Calculated properties

formula, system, functional, remark, result
a shorted capacitor of polar (Pca21) Hf0.5Zr0.5O2 (001) between Mo(110) electrodes, "8 cation planes thick, ordered alloy, bcc Mo strained to fit the film, abrupt single-domain model, polarization counted from cubic fluorite, with Mo in place of all the outermost cations and 1 O added for each outermost cation at its top interface, at the bottom electrode", TASK on r2SCAN+rVV10 geometries, the same calculation in r2SCAN+rVV10 missed its lab check; sensitive to spin; includes any change in the interface's bonding, change in electron barrier height on polarisation reversal (pointing away from the electrode minus towards it) 0.26 eV
shorted MIM capacitor with a wurtzite Al0.67Sc0.33N(0001) dielectric and Mo(110) electrodes, "8 cation planes thick, ordered alloy with zigzag chains of the rarer cation, bcc Mo strained to fit the film, abrupt single-domain model, with 1/3 N removed for each outermost cation at its top interface, at the bottom electrode", PBEsol with a finer k-mesh on r2SCAN+rVV10 geometries, the same calculation in r2SCAN+rVV10 missed its lab check; includes any change in the interface's bonding, change in electron barrier height on polarisation reversal (pointing away from the electrode minus towards it) -0.36 eV
a shorted capacitor of wurtzite Ga0.67Sc0.33N (0001) between Ti-ended TiC(111) electrodes, "8 cation planes thick, ordered alloy with zigzag chains of the rarer cation, rock-salt TiC strained to fit the film, single domain", PBEsol on r2SCAN+rVV10 geometries, "the same calculation in r2SCAN+rVV10 missed its lab check; the electrode is strained by up to 6.3%; an interface reacted; rough, as the potential in the film isn't linear; includes any change in the interface's bonding", change in electron barrier height on polarisation reversal (pointing away from the electrode minus towards it) 0.44 eV
"shorted FeCAP made of (001)-oriented Pca21 Hf0.5Zr0.5O2 and (111)-oriented, titanium-terminated TiN electrodes", "8 cation planes thick, ordered alloy, rock-salt TiN strained to fit the film, abrupt single-domain model, polarization counted from cubic fluorite, with Ta in place of the metal of the electrode's first plane at its top interface, at the bottom electrode", spin-polarized r2SCAN+rVV10 on geometries relaxed without spin, the same calculation in r2SCAN+rVV10 missed its lab check; includes any change in the interface's bonding, change in electron barrier height on polarisation reversal (pointing away from the electrode minus towards it) 0.53 eV
short-circuited Ru(0001)/ZrO2(111)/Ru(0001) capacitor with a polar Pca2_1 film, "6 cation planes thick, hcp Ru strained to fit the film, abrupt single-domain model, polarization counted from cubic fluorite, with 1/2 O removed and 1/2 F added for each outermost cation at its top interface, at the bottom electrode", r2SCAN+rVV10, this method missed its lab check; includes any change in the interface's bonding, change in electron barrier height on polarisation reversal (pointing away from the electrode minus towards it) -0.28 eV; λ_eff of the electrode/film interface -0.033 Å
short-circuited W(110)/ZrO2(001)/W(110) capacitor with a polar Pca2_1 film, "10 cation layers thick, bcc W strained to match the film, single domain with abrupt interfaces, polarization relative to cubic fluorite", PBEsol with a finer k-mesh on r2SCAN+rVV10 geometries, the same calculation in r2SCAN+rVV10 missed its lab check; includes any change in the interface's bonding, change in electron barrier height on polarisation reversal (pointing away from the electrode minus towards it) -0.29 eV
short-circuited W(110)/Hf0.5Zr0.5O2(001)/W(110) capacitor with a polar Pca2_1 film, "8 cation planes thick, ordered alloy, bcc W strained to fit the film, abrupt single-domain model, polarization counted from cubic fluorite, with Mg in place of all the outermost cations and 1 O removed for each outermost cation at its top interface, at the top electrode", PBEsol on r2SCAN+rVV10 geometries, the same calculation in r2SCAN+rVV10 missed its lab check; includes any change in the interface's bonding, change in electron barrier height on polarisation reversal (pointing away from the electrode minus towards it) 0.31 eV
"capacitor at V = 0 (film: wurtzite Al0.75Y0.25N (0001), both electrodes: ZrN (111) with Zr termination)", "8-cation-layer film, minority cations ordered in zigzag chains, NaCl-type ZrN electrodes strained to the film's lattice, monodomain, sharp interfaces", PBEsol with a finer k-mesh on r2SCAN+rVV10 geometries, "the same calculation in r2SCAN+rVV10 missed its lab check; carriers spilled into the film in r2SCAN+rVV10, so barriers and fields reflect a pinned band edge, not the interface; includes any change in the interface's bonding", change in electron barrier height on polarisation reversal (pointing away from the electrode minus towards it) -1.56 eV
"capacitor at V = 0 (film: wurtzite Al0.67Sc0.33N (0001), both electrodes: TiN (111) with Ti termination)", "8 cation planes thick, ordered alloy with zigzag chains of the rarer cation, rock-salt TiN strained to fit the film, single domain, with Si in place of all the outermost cations at its top interface, at the bottom electrode", RPBE on r2SCAN+rVV10 geometries, "the same calculation in r2SCAN+rVV10 missed its lab check; the electrode is strained by up to 5.6%; an interface reacted; carriers spilled into the film in r2SCAN+rVV10, so barriers and fields reflect a pinned band edge, not the interface; includes any change in the interface's bonding", change in electron barrier height on polarisation reversal (pointing away from the electrode minus towards it) -1.17 eV
"shorted FeCAP made of (001)-oriented Pca21 HfO2 and (111)-oriented, nitrogen-terminated TiN electrodes", "NaCl-type TiN strained onto a film of 8 cation planes, sharp-interface monodomain model, polarization relative to the cubic CaF₂-type structure", PBEsol on r2SCAN+rVV10 geometries, the same calculation in r2SCAN+rVV10 missed its lab check; an electrode reconstructed; includes any change in the interface's bonding, change in electron barrier height on polarisation reversal (pointing away from the electrode minus towards it) -1.77 eV
a shorted capacitor of polar (Pca21) ZrO2 (001) on Ti-ended TiN(111) and under Mo(110), "8 cation planes thick, rock-salt TiN and bcc Mo strained to fit the film, abrupt single-domain model, polarization counted from cubic fluorite, at the top electrode", RPBE on r2SCAN+rVV10 geometries, "the same calculation in r2SCAN+rVV10 missed its lab check; a band edge is near the Fermi level in r2SCAN+rVV10, so carriers may spill into the film; electrons in the film probably pin an interface's barrier; includes any change in the interface's bonding", change in electron barrier height on polarisation reversal (pointing away from the electrode minus towards it) -0.17 eV
a shorted capacitor of polar (Pca21) Hf0.5Zr0.5O2 (111) between Rh(111) electrodes, "6 cation planes thick, ordered alloy, fcc Rh strained to fit the film, abrupt single-domain model, polarization counted from cubic fluorite, with 1 O removed for each outermost cation at its top interface, at the bottom electrode", RPBE on r2SCAN+rVV10 geometries, the same calculation in r2SCAN+rVV10 missed its lab check; includes any change in the interface's bonding, change in electron barrier height on polarisation reversal (pointing away from the electrode minus towards it) -0.18 eV
"shorted FeCAP made of (001)-oriented Pca21 Hf0.5Zr0.5O2 and (100)-oriented, oxygen-terminated RuO2 electrodes", "8 cation planes thick, ordered alloy, rutile RuO2 strained to fit the film, abrupt single-domain model, polarization counted from cubic fluorite, with 1/2 O added and 1/2 H added for each outermost cation at its top interface, at the top electrode", TASK on r2SCAN+rVV10 geometries, the same calculation in r2SCAN+rVV10 missed its lab check; sensitive to spin; includes any change in the interface's bonding, change in electron barrier height on polarisation reversal (pointing away from the electrode minus towards it) -0.02 eV
a shorted capacitor of polar (Pca21) Hf0.5Zr0.5O2 (001) between Cu(111) electrodes, "8 cation planes thick, ordered alloy, fcc Cu strained to fit the film, abrupt single-domain model, polarization counted from cubic fluorite", r2SCAN+rVV10, this method missed its lab check; includes any change in the interface's bonding, change in electron barrier height on polarisation reversal (pointing away from the electrode minus towards it) -0.86 eV; λ_eff of the electrode/film interface -0.059 Å
a shorted capacitor of wurtzite AlN (0001) between Ru(0001) electrodes, "8 cation planes thick, hcp Ru strained to fit the film, abrupt single-domain model, with 1/3 N removed for each outermost cation at its top interface, at the bottom electrode", TASK on r2SCAN+rVV10 geometries, the same calculation in r2SCAN+rVV10 missed its lab check; includes any change in the interface's bonding, change in electron barrier height on polarisation reversal (pointing away from the electrode minus towards it) -0.23 eV
"capacitor at V = 0 (film: wurtzite Zn0.67Mg0.33O (0001), both electrodes: NiAl (001) with Ni termination)", "t = 8 cation layers, ordered zigzag chains of minority cations, NiAl (CsCl type) strained to film, monodomain, abrupt interfaces", PBEsol with a finer k-mesh on r2SCAN+rVV10 geometries, "the same calculation in r2SCAN+rVV10 missed its lab check; a band edge is near the Fermi level in r2SCAN+rVV10, so carriers may spill into the film; includes any change in the interface's bonding", change in electron barrier height on polarisation reversal (pointing away from the electrode minus towards it) -0.40 eV